monoclinic ordered Sc0.375In0.25Al0.375N [No. 8] / r²SCAN / lattice constant a 9.752 Å / lattice constant b 4.453 Å / lattice constant c 8.820 Å / density 5.422 g/cm³ / mean distance to the nearest neighbour 2.082 Å / β of the conventional cell 116.9 °